## AgUBa₃S₆ (R-3c)
TASK results
largest on-site spin moment: 1.376 μB

## Au₄RhY₅ (P4/mmm), (101) surface plane, 10.3 Å thick film
SOGGA results
calculated band gap Eg: 0.00 eV

## Y3PS2 (P-3m1)
PET-OMat-S (machine-learned potential) results
E_form: -1.95 eV/atom

## Au₂Nb₃ (I4/mmm), substitutional Ru impurity at the Au site, 1 out of 10
GGA-PBEsol results
energy of substitution: 0.61 eV

## GaZr₃O (Cmcm), neutral Zr-site vacancy (14-fold site), 30-atom supercell, elemental reference states
DFT-LDA results
remark: doubtful: it includes the strain energy of another functional's geometry
E_f: 2.85 eV

## Ti6IrPd (Pm-3), Co substituting for Ir, 1 in 4
HSE06 hybrid DFT results
density of electronic states g(E) within roughly 0.4 eV on either side of the Fermi level: 0.966 states/eV per atom

## ordered Rb₀.₅Li₀.₅Br (Immm), (100) surface plane, 8.5 Å thick film
r2SCAN meta-GGA results
calculated band gap Eg: 4.73 eV

## CdBaOS (P6₃mc), (11-20) surface plane, 4.2 Å thick film
PBEsol+D3 results
calculated band gap Eg: 2.70 eV

## VZnMgO₄ (Imma)
HSE06 hybrid DFT results
net magnetic moment μ: 0.14 μ_B/atom

## Co₃MnSe₄ (P-43m), neutral antisite Mn on the Co sublattice, cell size N_atoms = 32
PBEsol+DMFT results
highest long-lived on-site d-electron moment in the paramagnetic (PM) phase: 4.250 μB
max. instantaneous d moment: 4.323 μB

## SnGa₂Ba₂GeSb₆ (Pm)
r2SCAN meta-GGA results
density of electronic states g(E) within roughly 0.4 eV on either side of the Fermi level: 0.182 states/eV per atom
energy relative to the composition-weighted average of BaGaSnSb₃ and BaGaGeSb₃ in their P21/m forms: 1.491 meV per atom

## GaInHf₄N₂ (P-6m2), (11-20) surface plane, 6.4 Å thick film
HISS results
remark: doubtful
WF: 3.38 eV